Q: What does r2SCAN+rVV10 give for the band of the twist of CH2 bonded to C and Si (mixed with the rock of CH3 bonded to C; the higher in wavenumber of 2 such; one mode per cell) at the reacting site after the step O-H* + Si(nPr)Cl3 → O-Si(nPr)Cl2* + HCl on hydroxylated monoclinic HfO2(-111), with 2.3 terminal OH and 2.3 bridging OH per nm² (1.3 nm² cell) (remark: the product may have lower forms)?
A: The share of the named motion in the band is 35 %.